First-principles data

tetragonal HfZrAg2 [P4mm], (110)-oriented surface, t_film = 4.8 Å by PET-OMAD-S (machine-learned potential) → surface energy γ 1.6 J/m2
orthorhombic Sr2ZnPAs [Cmc2_1], (110)-oriented surface, t_film = 8.2 Å by r2SCAN+D3(BJ)-ATM → EA 1.6 eV
1T-hafnium ditelluride, substitutional Na impurity at the Hf site, site fraction 1/9 by r2SCAN+D3(BJ) → D(E) averaged from about 0.4 eV below to about 0.4 eV above EF 0.319 states/eV per atom
Rh5Ni [P4/mmm], (110) surface, 7.5 Å film by HSE06 (remark: doubtful: it includes the strain energy of another functional's geometry) → surface energy γ 2.8 J/m2